Compound  Symmetry  Case  Method  Result
HfZrAg8  C2/m  -  PBEsol  density of states within about 0.2 eV of the Fermi energy 0.425 states/eV per atom; polycrystalline shear modulus in the Voigt-Reuss-Hill approximation 36.49 GPa; modulus of elasticity (Hill average) 99.56 GPa; Poisson's ratio (Voigt–Reuss–Hill average) 0.364; longitudinal sound speed in the polycrystalline material 3.983 km/s; isotropic aggregate VS 1.840 km/s
Ru2Al3  I4/mmm  uniaxially strained by +1.5% along [100]  HSE06  density of states within about 0.2 eV of the Fermi energy 0.186 states/eV per atom
Mn2Zn2N  P4/mmm  -  LDA  density of states within about 0.2 eV of the Fermi energy 0.660 states/eV per atom; spin polarization ratio near the Fermi energy -36.34 %; largest local spin magnetic moment μ_spin 3.192 Bohr magnetons
MgHg4Se2Te3  C2/m  -  PBEsol+D3(BJ)  density of states within about 0.2 eV of the Fermi energy 0.441 states/eV per atom